Computed values

Q: What does r2SCAN+U give for FeTiO3F (Cc)?
A: The density is 4.38 g/cm³ and the energy above competing phases is 11 meV/atom.
In the lab, FeTiO3F (rutile, P42/mnm) shows a density of 4.39 g/cm³ (X-ray density, X-ray cell).

Task: estimate the r2SCAN meta-GGA result for monoclinic SrAgNbO4 (Cc, no. 9).
Answer: density 5.77 g/cm³, energy above competing phases 20 meV/atom and cohesive energy 5.74 eV/atom

Q: What does r2SCAN+rVV10 give for triclinic CrZn3P4 (P1, no. 1)?
A: The density is 4.76 g/cm³, the energy above competing phases is 77 meV/atom, the cohesive energy is 3.15 eV/atom and the states at Fermi level is 0.10 per eV per atom.

Q: What does r2SCAN+rVV10 give for CrVTe4 (P21/c)?
A: The density is 6.66 g/cm³, the energy above competing phases is 17 meV/atom and the cohesive energy is 3.56 eV/atom.